Simulation summary

NaCeP2Se6 (P21/c) by r2SCANh → ΔE_f -0.99 eV/atom